{"compound": "MgCuO2", "space_group": "Cmme", "system": "+1.5% [010] uniaxial strain", "method": "DFT (r2SCAN)", "lowest optical-branch frequency at the BZ center (negative for an imaginary mode) [cm^-1]": 131.5}
{"compound": "Na2LiP", "space_group": "P63/mmc", "method": "HSEsol", "calculated E_gap [eV]": 1.5}
{"compound": "Y2RuSi", "space_group": "Amm2", "method": "DFT-PBEsol", "remark": "without LO-TO splitting", "highest-frequency Γ mode without LO–TO splitting [cm^-1]": 344}
{"compound": "ScPb2TaO6", "space_group": "Amm2", "method": "DFT-PBEsol", "S-wave velocity of the polycrystalline material [km s⁻¹]": 2.438, "Debye temperature (elastic) [K]": 339.8}
{"compound": "Cu3Al5", "space_group": "P2/m", "method": "DFT-PBEsol", "average DOS within approximately ±0.2 eV of the Fermi level [states/eV per atom]": 0.291}
{"compound": "barium aluminum tantalate", "space_group": "P4/mmm", "method": "DFT-PBEsol", "Hill shear modulus [GPa]": 114.8, "E_VRH [GPa]": 281.9, "VRH Poisson's ratio": 0.228, "polycrystalline longitudinal elastic wave velocity vl [km s⁻¹]": 6.564, "S-wave velocity of the polycrystalline material [km s⁻¹]": 3.897}
{"compound": "InSbS3", "space_group": "C2/m", "system": "(100) plane strained biaxially by +1%, remaining dimensions unchanged", "method": "DD-RSH-CAM", "calculated lowest direct bandgap [eV]": 1.954}
{"compound": "antimonselite (antimony selenide)", "system": "(010) plane strained biaxially by -3%, remaining dimensions unchanged", "lab value": "unstrained Sb2Se3 (orthorhombic, Pnma): band gap 1.2 eV (0 K, approximate)", "method": "HSE06+D3", "calculated E_gap [eV]": 1.3}
{"compound": "zirconium nitride", "space_group": "P63/mmc", "method": "r2SCAN-L", "average DOS within approximately ±0.2 eV of the Fermi level [states/eV per atom]": 0.286, "mean Fermi speed [10⁵ m/s]": 4.624}
{"compound": "SnZn3Se2STe", "space_group": "Cm", "method": "hybrid DFT (HSE06)", "calculated E_gap [eV]": 1.5}
{"compound": "YCuSn", "space_group": "P63mc", "system": "at the lattice parameters of YAuSn", "method": "DFT (r2SCAN)", "average DOS within approximately ±0.2 eV of the Fermi level [states/eV per atom]": 0.134}
{"compound": "CsRbK2Cd4As4", "space_group": "C2/m", "system": "-1.2% [001] uniaxial strain", "method": "DFT-PBEsol", "remark": "without LO-TO splitting", "highest-frequency Γ mode without LO–TO splitting [cm^-1]": 207}